DFT results

According to r2SCAN+rVV10, the band of the antisymmetric Si-O stretch of O bonded to two Si (mixed with the rock of CH3 bonded to N; antisymmetric N-C stretch of CH3 bonded to N; one mode per cell) at the reacting site after the step O-H* + SiMe2(NMe2)2 → O-SiMe(NMe2)2* + CH4 on a-SiO2 terminated by OH at an areal density of 4.1 nm⁻² (1.5 nm² cell) (remark: one small patch, and a learned potential made the glass; the product may have lower forms) has an average interatomic distance in the bonds that stretch of 1.613 Å, a k∥ (Cartesian, interatomic, along the bond) of 26.3 eV/Å² and a relative weight of the specified vibration in the band of 43 %.